Simulation summary

* Mo(CO)6-treated amorphous SiO2 (4.1 OH/nm², Mo(CO)5 adsorbed, CO released), H2 adsorbed, surface cell area 1.45 nm²: transition-state theory on r²SCAN+rVV10 (remark: not checked against measurements; one patch of a glass that a learned potential made; the slab has a lower form) log10 of the prefactor of molecular desorption in s⁻¹ (250 °C) 11.3, log10 of the rate constant of molecular desorption in s⁻¹ (150 °C) 11.5, log10 of the rate constant of molecular desorption in s⁻¹ (250 °C) 11.5, log10 of the rate constant of molecular desorption in s⁻¹ (350 °C) 11.5, log10 of the rate constant of molecular desorption in s⁻¹ (450 °C) 11.4
* amorphous Si3N4 with 4.3 NH2 and 4.3 NH per nm², tricarbonyl(trimethylenemethane)ruthenium adsorbed on a full inhibitor layer of 1,2,4-triazole (bound by triazole + NH2* → C2H2N3* + NH3; 3.4 per nm²), 1.16 nm² cell: transition-state theory on r²SCAN+rVV10 (remark: not checked against measurements; one patch of a glass that a learned potential made; the slab has a lower form; with estimated vibrations) log10 of the prefactor of molecular desorption in s⁻¹ (250 °C) 17.6